Computed values

With vdW-DF-C09, we obtain for Al4HfZrC5 (R3m) a near-Fermi-level density of states (DOS, window half-width ≈ 0.4 eV) of 0.165 states/eV per atom. With PBE, we obtain for W2CrS6O3 (Cmmm) (on the lattice of W2MoS6O3) (remark: doubtful) a near-Fermi-level density of states (DOS, window half-width ≈ 0.4 eV) of 0.715 states/eV per atom. Calculations on Re4SeTe7 (P3m1) (on the lattice of W4SeTe7) with rev-vdW-DF2 (remark: doubtful) yield a near-Fermi-level density of states (DOS, window half-width ≈ 0.4 eV) of 0.928 states/eV per atom. With LDA, we obtain for orthorhombic FeSe (Cmme, orthorhombic) (biaxial ε_∥ = +1.5%, (001) plane) a near-Fermi-level density of states (DOS, window half-width ≈ 0.4 eV) of 0.732 states/eV per atom and a largest single-site spin moment (m_max) of 1.758 μ_B. Calculations on GaAl11 (Amm2, orthorhombic) (+1.12% [010]/[001] shear strain) with PBE+D3(BJ) yield a near-Fermi-level density of states (DOS, window half-width ≈ 0.4 eV) of 0.381 states/eV per atom. With PBEsol, we obtain for IrCo (R-3m) (-2.4% biaxial strain in the (11-20) plane) a near-Fermi-level density of states (DOS, window half-width ≈ 0.4 eV) of 1.265 states/eV per atom, a largest single-site spin moment (m_max) of 1.332 μ_B, an E_strained − E_unstrained of 29.96 meV atom⁻¹ and a mean biaxial stress (tension positive) of -16.60 GPa. Calculations on MnB4 (Immm, orthorhombic) (spin polarisation off) with r2SCAN yield a near-Fermi-level density of states (DOS, window half-width ≈ 0.4 eV) of 0.288 states/eV per atom and an energy difference ΔE with respect to the ferromagnetically initialised state of 126.4 meV per Mn atom. With WC, we obtain for rutile WO2 (P42/mnm, tetragonal) (remark: doubtful) a near-Fermi-level density of states (DOS, window half-width ≈ 0.4 eV) of 0.260 states/eV per atom.